Computed values

We ran ωB97M-V//ωB97X-D3(BJ) on gaseous Co(CO)2(NO) (name: dicarbonyl(nitrosyl)cobalt) (remark: spin-contaminated) and found that its Co 3d weight in the hole orbital created by vertical ionization is 54 %, its N 2p weight in the hole orbital created by vertical ionization is 19 %, its O 2p weight in the hole orbital created by vertical ionization is 16 %, its C 2p weight in the hole orbital created by vertical ionization is 6 % and its root-mean-square (RMS) radius of the orbital from which the electron is removed in vertical ionization is 1.5 Å.